Calculated properties

Crystal & Space group & Case & Functional & Result \\
\hline
Ce$_{6}$RuTe$_{2}$ & P$\bar{6}$2m, hexagonal & - & a learned potential, on slabs that it relaxed and DFT didn't & ⟨γ⟩_Wulff (MLIP-relaxed slabs, not DFT-relaxed) 0.98 J/m²; area fraction of the dominant facet family in the Wulff shape (MLIP-relaxed slabs, no DFT relaxation) 29 %; equilibrium morphology flatness from MLFF-optimised slabs without DFT re-optimisation 1; elongation of the equilibrium crystal shape from slabs relaxed with a machine-learned potential rather than DFT 1.16; equilibrium morphology sphericity (slabs optimised by ML potential, not by DFT) 0.97 \\
NdCoSi$_{2}$ & Cmcm, orthorhombic & - & a learned potential, on slabs that it relaxed and DFT didn't & ⟨γ⟩_Wulff (MLIP-relaxed slabs, not DFT-relaxed) 1.68 J/m²; area fraction of the dominant facet family in the Wulff shape (MLIP-relaxed slabs, no DFT relaxation) 39 %; equilibrium morphology flatness from MLFF-optimised slabs without DFT re-optimisation 1.01; elongation of the equilibrium crystal shape from slabs relaxed with a machine-learned potential rather than DFT 1.05; equilibrium morphology sphericity (slabs optimised by ML potential, not by DFT) 0.96 \\
Bi$_{2}$Mg$_{4}$O$_{9}$ & P$\bar{3}$c1, trigonal & - & a learned potential, on slabs that it relaxed and DFT didn't & ⟨γ⟩_Wulff (MLIP-relaxed slabs, not DFT-relaxed) 1.45 J/m²; area fraction of the dominant facet family in the Wulff shape (MLIP-relaxed slabs, no DFT relaxation) 39 %; equilibrium morphology flatness from MLFF-optimised slabs without DFT re-optimisation 1.07; elongation of the equilibrium crystal shape from slabs relaxed with a machine-learned potential rather than DFT 1; equilibrium morphology sphericity (slabs optimised by ML potential, not by DFT) 0.96 \\
V$_{3}$W & Fm$\bar{3}$m, cubic & face: (1 0 0) & a learned potential, on slabs that it relaxed and DFT didn't & ⟨γ⟩_Wulff (MLIP-relaxed slabs, not DFT-relaxed) 3.26 J/m²; area fraction of the dominant facet family in the Wulff shape (MLIP-relaxed slabs, no DFT relaxation) 46 %; equilibrium morphology flatness from MLFF-optimised slabs without DFT re-optimisation 1; elongation of the equilibrium crystal shape from slabs relaxed with a machine-learned potential rather than DFT 1; equilibrium morphology sphericity (slabs optimised by ML potential, not by DFT) 0.98; area fraction of {100} facets in the Wulff shape (MLIP-relaxed slabs, no DFT relaxation) 4 % \\
SiO$_{2}$ & C2, monoclinic & - & a learned potential, on slabs that it relaxed and DFT didn't & ⟨γ⟩_Wulff (MLIP-relaxed slabs, not DFT-relaxed) 2.25 J/m²; area fraction of the dominant facet family in the Wulff shape (MLIP-relaxed slabs, no DFT relaxation) 15 %; equilibrium morphology flatness from MLFF-optimised slabs without DFT re-optimisation 1.02; elongation of the equilibrium crystal shape from slabs relaxed with a machine-learned potential rather than DFT 1.09; equilibrium morphology sphericity (slabs optimised by ML potential, not by DFT) 0.95 \\
CsCo20As6 & P-3m1 & - & a learned potential, on slabs that it relaxed and DFT didn't & ⟨γ⟩_Wulff (MLIP-relaxed slabs, not DFT-relaxed) 1.25 J/m²; area fraction of the dominant facet family in the Wulff shape (MLIP-relaxed slabs, no DFT relaxation) 65 %; equilibrium morphology flatness from MLFF-optimised slabs without DFT re-optimisation 1; elongation of the equilibrium crystal shape from slabs relaxed with a machine-learned potential rather than DFT 1.57; equilibrium morphology sphericity (slabs optimised by ML potential, not by DFT) 0.90 \\
Ta$_{8}$SbSe & P4, tetragonal & - & a learned potential, on slabs that it relaxed and DFT didn't & ⟨γ⟩_Wulff (MLIP-relaxed slabs, not DFT-relaxed) 1.18 J/m²; area fraction of the dominant facet family in the Wulff shape (MLIP-relaxed slabs, no DFT relaxation) 64 %; equilibrium morphology flatness from MLFF-optimised slabs without DFT re-optimisation 3.33; elongation of the equilibrium crystal shape from slabs relaxed with a machine-learned potential rather than DFT 1; equilibrium morphology sphericity (slabs optimised by ML potential, not by DFT) 0.71 \\
HgZnSi$_{2}$As$_{4}$ & I$\bar{4}$2m, tetragonal & face: (0 0 1) & a learned potential, on slabs that it relaxed and DFT didn't & ⟨γ⟩_Wulff (MLIP-relaxed slabs, not DFT-relaxed) 0.71 J/m²; area fraction of the dominant facet family in the Wulff shape (MLIP-relaxed slabs, no DFT relaxation) 42 %; equilibrium morphology flatness from MLFF-optimised slabs without DFT re-optimisation 1.07; elongation of the equilibrium crystal shape from slabs relaxed with a machine-learned potential rather than DFT 1; equilibrium morphology sphericity (slabs optimised by ML potential, not by DFT) 0.96; area fraction of {001} facets in the Wulff shape (MLIP-relaxed slabs, no DFT relaxation) 10 % \\